DFT results

amorphous In-Ga-Zn oxide (In:Ga:Zn = 5:1:3), O atom (bonded to 2 In, 1 Ga and 1 Zn; to 3 In and 1 Zn without the defect; 1.91 Å from the defect) at an O vacancy (charge +2; the missing O was bonded to 1 In, 1 Ga and 1 Zn; nearest metals Ga at 1.8 Å, Zn at 2.1 Å, In at 2.4 Å, Zn at 3.3 Å and In at 3.4 Å)
functional: LAK on r2SCAN geometries
remark: such values missed their lab check; a learned potential made the glass
electric quadrupole coupling constant C_Q of the O-17 nucleus: 2.28 MHz

amorphous oxide of Ga and Zn in the atomic ratio 2:1, O atom (bonded to 3 Ga at 1.86 to 1.89 Å), quenched sample no. 5, free of defects
functional: DFT-r2SCAN
remark: such values missed their lab check; a learned potential made the glass
electric quadrupole coupling constant C_Q of the O-17 nucleus: 5.51 MHz
asymmetry parameter η of the electric field gradient tensor: 0.21